DFT results

Calculations on the surface reaction SiH2Cl2* → SiHCl2* + H* on CoSi (100), Co/Si-terminated, carrying 1.9 EtCp per nm² beforehand (1.56 nm² cell) with optB88-vdW//rev-vdW-DF2 (remark: not checked against measurements; it may split as it lands) yield a reaction energy for separately adsorbed reactants and products of 0.26 eV.
With r2SCAN, we obtain for an O atom (bonded to 4 In; 2.78 Å from the defect) at an O vacancy with one H 2.1 Å away (charge -1; as H on metal; the missing O was bonded to 1 In and 3 Zn; the metals nearest to the vacant site are Zn at 1.6 Å, Zn at 1.9 Å, In at 2.0 Å, Zn at 2.7 Å and Zn at 3.3 Å) in amorphous InGaZnO_x (In/Ga/Zn molar ratio 3/1/1) (remark: such values missed their lab check; a learned potential made the glass; it may ionize in a larger cell; metals trap two of the electrons, and in HSE06 such forms are almost never as stable as charge +1) a nuclear quadrupole coupling constant C_Q of ¹⁷O of -2.97 MHz and an EFG asymmetry parameter η of 0.89.
With r2SCAN, we obtain for V (space group Im-3m, no. 229) (in tension along [100], other stresses relaxed) (remark: past the first instability in r2SCAN) a separation of the neighboring vanadium atoms pulled apart most under tensile loading to 7.5% strain of 3.206 Å, a separation of the neighboring vanadium atoms pulled apart most under tensile loading to 10% strain of 3.281 Å, a separation of the neighboring vanadium atoms pulled apart most under tensile loading to 12.5% strain of 3.355 Å, a separation of the neighboring vanadium atoms pulled apart most under tensile loading to 15% strain of 3.430 Å, a separation of the neighboring vanadium atoms pulled apart most under tensile loading to 17.5% strain of 3.504 Å and a separation of the neighboring vanadium atoms pulled apart most under tensile loading to 18.8% strain of 3.542 Å.
Calculations on the gas-phase silylation Hf(N(CH3)2)3Cp + Si2H6 → Hf(N(CH3)2)2(SiH3)Cp + SiH3N(CH3)2 with ωB97X-D3(BJ) yield a R_Hf–N (reacting bond in reactant 1) of 2.05 Å, a Mayer bond order (MBO) of the reactive Hf–N bond in the first reactant of 1.04, a Hirshfeld stockholder charge of the first reactant's hafnium atom of 0.63 e, a silicon-silicon internuclear separation in the reacting bond of the second reactant of 2.33 Å, a Mayer bond order of the reacting Si–Si bond in the second reactant of 0.95 and a Hirshfeld charge q(Si) at the reaction centre of the second reactant of 0.2 e.
Calculations on the aqueous cleavage of the Si-N bond of Si(NH2)3-N(SiH3)2 (a cluster model of silicon nitride) by water (helped by acetic acid) (3 further explicit waters, etchant at 1 mol/L, an alternative to the lowest path found, associative path) with LC-ωPBE-D3(BJ)/SMD//B3LYP-D4 (remark: this method missed its lab check; ωB97M-V's Si-N barriers are far below those from measured etch rates) yield a ΔG‡(25 °C, largest rise from reactants or any earlier minimum) of 61.5 kJ mol⁻¹.
With r²SCAN+rVV10 with HSE06 band edges, we obtain for O on Te's site in Mg3CdTe4 (space group P-43m) (an ordered alloy, in the growth that favours it most, with chemical potentials relative to the elements of -5.03 eV for O and -1.03 eV for Te) (remark: not checked against measurements) a formation energy (charge +1, Fermi level at VBM) of 2.17 eV, a formation energy (charge 0, Fermi level at VBM) of 2.25 eV, a formation energy (charge -1, Fermi level at VBM) of 4.75 eV, a formation energy (charge -2, Fermi level at VBM) of 7.37 eV and a defect formation enthalpy with the Fermi energy at midgap of 2.25 eV.
With r²SCAN+rVV10, we obtain for a shorted capacitor of wurtzite Al0.75Y0.25N (0001) between Hf-ended HfN(111) electrodes (8 cation planes thick, ordered alloy with zigzag chains of the rarer cation, rock-salt HfN strained to fit the film, abrupt single-domain model, at the interface that the polarization points away from) (remark: not checked against measurements) an areal number density of film N to electrode Hf contacts of 10.7 per nm², a min. contact length (film N to electrode Hf) of 2.07 Å, an average length of interfacial contacts between N atoms of the film and Hf atoms of the electrode of 2.10 Å, an areal number density of film Al to electrode Hf contacts of 24.2 per nm², a min. contact length (film Al to electrode Hf) of 3.17 Å and an average length of interfacial contacts between Al atoms of the film and Hf atoms of the electrode of 3.25 Å.
Calculations on the second transition state in the aqueous cleavage of the Si-C bond of SiF3-C2H5 (a cluster model of a low-k film, as made or after a plasma) by F⁻ (3 further explicit waters, etchant at 1 mol/L, associative path; at this point: Si-C breaks and H transfer) with B3LYP-D4/C-PCM yield a length of the Si–C bond to the leaving group of 2.171 Å and a modulus of the imaginary frequency ωi of 1502 cm⁻¹.